Q: What does GGA-PBE give for BaSrTi2O6 (space group Pm) (+0.75% uniaxial strain along [010]) (remark: doubtful: the cells may differ in a second way, such as a distortion that only some of them made, so their differences needn't come from the stated change)?
A: The hole mass (harmonic mean over directions) is 1.162 m_e.

Q: What does GGA-PBE give for a two-dimensional structure of MgSnS2?
A: The hole mass (harmonic mean over directions) is 1.509 m_e.

Q: What does GGA-PBE give for Al3PAs2 (space group I-4m2)?
A: The hole mass (harmonic mean over directions) is 0.267 m_e, the shear modulus (Hill average) is 42.16 GPa, the Young's modulus (Hill average) is 105.9 GPa, the elastic constant C11 is 136.8 GPa and the elastic constant C12 is 27.62 GPa.

Q: What does GGA-PBEsol give for CdZnGe2O6 (space group R3) (remark: doubtful)?
A: The hole mass (harmonic mean over directions) is 2.418 m_e.